Calculated properties

Q: What does DD-r²SCAN give for a germanium substitutional on nitrogen (Ge(N)) in wurtzite gallium(III) nitride (net spin 1 μB at charge 0 and 0 μB at charge -1) (remark: such values missed their lab check)?
A: The E_em for electron capture at q = 0 (vertical, if radiative) is 1.05 eV, the E_abs for electron photoemission to the conduction band from q = -1 (vertical) is 2.15 eV, the vertical emission energy for recombination of a valence band hole with the defect in charge state -1 is 1.54 eV and the E_abs for hole photoemission to the valence band from q = 0 (vertical) is 2.64 eV.

Task: estimate the DD-r²SCAN result for an iron substitutional on hafnium (Fe(Hf)) in monoclinic hafnia (net spin 6 μB at charge +2 and 5 μB at charge +1) (remark: the same atoms are lower as another defect; the spin is unsure; such values missed their lab check).
Answer: E_em for electron capture at q = +2 (vertical, if radiative) 4.52 eV

Q: What does HSE06 give for a cobalt substitutional on zirconium (Co(Zr)) in m-zirconium dioxide (net spin 5 μB at charge +2 and 4 μB at charge +1) (remark: the same atoms are lower as another defect; the spin is unsure; such energies were too low in their lab check)?
A: The E_em for electron capture at q = +2 (vertical, if radiative) is 3.68 eV.

Q: What does HSE06 give for a nickel substitutional on gallium (Ni(Ga)) in β-gallium(III) oxide (C2/m) (on the Ga site with 6 O neighbours at a mean 2.00 Å, net spin 1 μB at charge 0 and 2 μB at charge -1) (remark: a lower electronic state was found; such energies were too low in their lab check)?
A: The E_em for electron capture at q = 0 (vertical, if radiative) is 1.24 eV and the E_abs for electron photoemission to the conduction band from q = -1 (vertical) is 3.54 eV.

Q: What does HISS give for Ga on P's site in zinc-blende InP (F-43m) (net spin 3 μB at charge +1 and 2 μB at charge 0) (remark: the same atoms are lower as another defect; the spin is unsure; such values missed their lab check)?
A: The E_em for electron capture at q = +1 (vertical, if radiative) is 0.76 eV, the E_abs for electron photoemission to the conduction band from q = 0 (vertical) is 1.40 eV, the vertical emission energy for recombination of a valence band hole with the defect in charge state 0 is 0.33 eV and the E_abs for hole photoemission to the valence band from q = +1 (vertical) is 0.97 eV.

Q: What does HISS give for a rhenium substitutional on gallium (Re(Ga)) in zinc-blende gallium(III) arsenide (net spin 1 μB at charge +1 and 0 μB at charge 0) (remark: such values missed their lab check)?
A: The E_em for electron capture at q = +1 (vertical, if radiative) is 1.26 eV, the E_abs for electron photoemission to the conduction band from q = 0 (vertical) is 1.42 eV, the vertical emission energy for recombination of a valence band hole with the defect in charge state 0 is 0.30 eV and the E_abs for hole photoemission to the valence band from q = +1 (vertical) is 0.46 eV.

Task: estimate the HISS result for Zn on La's site in hexagonal La2O3 (P-3m1) (net spin 3 μB at charge +2 and 2 μB at charge +1) (remark: the same atoms are lower as another defect; the spin is unsure; such values missed their lab check).
Answer: E_em for electron capture at q = +2 (vertical, if radiative) 3.60 eV

Task: estimate the HISS result for Mg on Si's site in 4H-SiC (P63mc) (on the quasi-cubic site of Si, net spin 2 μB at charge 0 and 1 μB at charge -1) (remark: such values missed their lab check).
Answer: E_em for electron capture at q = 0 (vertical, if radiative) 2.32 eV, E_abs for electron photoemission to the conduction band from q = -1 (vertical) 3.18 eV, vertical emission energy for recombination of a valence band hole with the defect in charge state -1 0.50 eV and E_abs for hole photoemission to the valence band from q = 0 (vertical) 1.36 eV